First-principles data

When the Au5Sc(10-10) surface [P-62m] (film 17.3 angstroms in thickness) is calculated with HISS (remark: doubtful: it includes the strain energy of another functional's geometry), the surface energy is 1.1 J/m2.